Within DFT (r2SCAN), an In atom (bonded to 4 O; 3.32 Å from the defect) at an O vacancy (charge 0; the missing O was bonded to 2 Ga and 1 Zn; nearest metals Ga at 1.6 Å, Zn at 1.6 Å, Ga at 1.7 Å, Zn at 3.1 Å and In at 3.3 Å) in amorphous InGaZnO4 (remark: such values missed their lab check, which had only other elements; a learned potential made the glass) is found to have a ¹¹⁵In NMR quadrupolar coupling parameter C_Q of 174 MHz and an EFG asymmetry parameter η of 0.81.